DFT results

Task: estimate the DFT (PBEsol) result for the (100) surface of Mg2CdSe2Te in Cmc21 (6.5 Å film).
Answer: electron affinity 3.43 eV

Q: What does DFT (PBEsol) give for the neutral hafnium vacancy (VHf) in a sheet of Hf2SnS6 (periodic cell with 36 atoms)?
A: The electron affinity is 5.64 eV.

Q: What does r2SCAN meta-GGA give for the (001) surface of Sr3GeO in Pnma (7.1 Å film)?
A: The electron affinity is 1.77 eV.

Task: estimate the r2SCAN+rVV10 result for the orthorhombic MnZn2N3 (100) surface in Cmc21 (14.1 Å thick film) (remark: not the ground state).
Answer: electron affinity 4.40 eV

Q: What does HSE06 hybrid DFT give for the orthorhombic ordered In0.5Ga0.5N (010) surface in Pmc21 (11.6 Å thick film)?
A: The electron affinity is 3.80 eV.

Q: What does PBEsol+D4 give for a sheet of orthorhombic AuInTe2 in Pccm (4 monolayers)?
A: The electron affinity is 4.71 eV.

Task: estimate the r2SCAN meta-GGA result for the (010) surface of Ba3Zn2P4 in C2/m (6.5 Å film) (remark: doubtful: the cells may differ in a second way, such as a distortion that only some of them made, so their differences needn't come from the stated change).
Answer: electron affinity 2.77 eV

Task: estimate the r2SCAN meta-GGA result for the monoclinic Tl2Cu2HfS4 (010) surface in C2/m (3.7 Å thick film).
Answer: electron affinity 4.24 eV